Crystal; Symmetry; Method; Remark; Result
intermetallic Mn5Ni8Sn3; Pm-3m; r²SCAN; -; "highest magnetic moment on any atom 3.96 Bohr magnetons; net magnetization 1.26 T; magnitude of the spin polarisation of the Fermi-level density of states 43 %; energy by which FM order is favored over the best competing order 40 meV per magnetic atom"
body-centered tetragonal indium(101)/cubic vanadium nitride (100); -; r²SCAN+rVV10; -; "interfacial work of separation 0.904 J/m²; shortest nearest-neighbor distance across the interface 2.44 Å; work function difference (In minus VN) 0.260 eV"
hexagonal ruthenium(0001)/tetragonal Mn2Au(110); -; r²SCAN+rVV10; -; "interfacial work of separation 4.42 J/m²; shortest nearest-neighbor distance across the interface 2.67 Å; work function difference (Ru minus Mn2Au) 0.338 eV"
cubic lutetium monosulfide (100)/rhombohedral yttrium oxyfluoride (0001); -; r²SCAN+rVV10; -; "shortest nearest-neighbor distance across the interface 2.20 Å; dipole-induced potential shift at the interface 0.736 eV"
R-3m PtCoO2(01-12) on Fm-3m Au(110), fit 2; -; r²SCAN+rVV10; -; "interfacial work of separation 1.70 J/m²; shortest nearest-neighbor distance across the interface 2.59 Å; work function difference (PtCoO2 minus Au) -0.0601 eV"
fcc gold(100)/cubic lead telluride (100); -; r²SCAN+rVV10; this method failed a lab check: work of separation; interfacial work of separation 1.17 J/m²
orthorhombic BaSiN2(010) deposited on trigonal silicon nitride (10-10); -; r²SCAN+rVV10 with HSE06 band edges; -; "VBM of BaSiN2 relative to Si3N4 1.19 eV; CBM of BaSiN2 relative to Si3N4 -0.819 eV"
cubic titanium nitride (100)/tetragonal copper gallium sulfide (110); -; r²SCAN+rVV10; this method failed a lab check: work of separation; interfacial work of separation 0.829 J/m²